Simulation summary

- monoclinic Mn4(PO4)3 (#9): r2SCAN+U avg. Bader vol. (Mn) 10.2 Å^3, avg. Bader vol. (P) 2.8 Å^3, avg. Bader vol. (O) 14.1 Å^3
- tetragonal MgIn4Sn5 (#123): DFT-r2SCAN mean Bader effective charge QB of Mg 1.46 e, mean Bader effective charge QB of In 0.05 e, mean Bader effective charge QB of Sn -0.33 e
- orthorhombic BaH2Cl4 (#70): r2SCAN+rVV10 E_form -1.60 eV per atom
- Y4Mg3Pd (P4/mmm): DFT-r2SCAN Y 4d projected DOS at the Fermi level (states/eV per Y atom) 0.97, Pd 4d projected DOS at the Fermi level (states/eV per Pd atom) 0.14